{"formula": "W3SSe5", "case": "2D sheet", "xc": "HSEsol", "remark": "doubtful", "VBM depth below vacuum [eV]": 5.5}
{"formula": "trigonal BaAlSiH", "sg": "P3m1, #156", "case": "(11-20) surface plane, 4.3 Å film", "xc": "DFT (PBE)", "VBM depth below vacuum [eV]": 3.7}
{"formula": "rock-salt BaS", "sg": "Fm-3m, #225", "case": "(110) surface plane, 11.2 Å film", "xc": "HSE06 hybrid DFT", "VBM depth below vacuum [eV]": 4.3, "experimental value": "BaS (cubic, Fm-3m): ionisation energy = 4.9 eV (298 K, photoelectric threshold)"}
{"formula": "monoclinic ZnSnAsP", "sg": "Cc, #9", "case": "(010) surface plane, 12.2 Å film", "xc": "DFT-LDA", "VBM depth below vacuum [eV]": 5.2}
{"formula": "orthorhombic GeZrO4", "sg": "Cmmm, #65", "case": "(100) surface plane, 6.6 Å film", "xc": "HSE06@PBE", "VBM depth below vacuum [eV]": 9.2}
{"formula": "monoclinic GeSiO4", "sg": "P21, #4", "case": "(001) surface plane, 14.3 Å film", "xc": "DFT (PBE)", "VBM depth below vacuum [eV]": 8.1}
{"formula": "trigonal HfSSe", "sg": "P3m1, #156", "case": "2D sheet, 5 layers", "xc": "DFT-LDA", "remark": "doubtful", "VBM depth below vacuum [eV]": 5.8}
{"formula": "thortveitite-type In2Ge2O7", "case": "(110) surface plane, 10.6 Å film", "xc": "DFT (PBE)", "VBM depth below vacuum [eV]": 7.4}
{"formula": "rhombohedral ScInAl2N4", "sg": "R-3m, #166", "case": "(11-20) surface plane, 6.2 Å film", "xc": "rev-vdW-DF2", "VBM depth below vacuum [eV]": 4.8}
{"formula": "InGaSe2", "sg": "R3m", "case": "sheet, 2 layers", "xc": "HSE06@PBE", "remark": "doubtful", "VBM depth below vacuum [eV]": 5.8}
{"formula": "Bi2Te3", "sg": "R-3m", "case": "sheet, 2 layers", "xc": "PBEsol+D3", "VBM depth below vacuum [eV]": 5.0, "experimental value": "Bi2Te3 (R-3m): ionisation energy = 5.3 eV (photoemission threshold)"}
{"formula": "hexagonal TiSiC2", "sg": "P63mc, #186", "case": "(10-10) surface plane, 5.5 Å film", "xc": "DFT (PBE)", "VBM depth below vacuum [eV]": 3.3}
{"formula": "HgTe", "case": "(110) film, about 7 Å thick, with Se for the outermost Te", "xc": "DFT (PBEsol)", "VBM depth below vacuum [eV]": 5.4}
{"formula": "MoS2", "case": "neutral S-on-Mo antisite in a sheet, 36-atom cell", "xc": "DFT (PBE)", "VBM depth below vacuum [eV]": 5.5}
{"formula": "orthorhombic ZrGeTe4", "sg": "Cmc21, #36", "case": "(110) surface plane, 11.5 Å film", "xc": "DFT-LDA", "VBM depth below vacuum [eV]": 4.9}
{"formula": "SbGaSe2Te", "sg": "C2/m", "case": "sheet, 2 layers", "xc": "r²SCAN+rVV10", "VBM depth below vacuum [eV]": 5.2}